[HSE06] rhombohedral NaLiSn2Br6 (space group R3, rhombohedral): B_0 = 8 GPa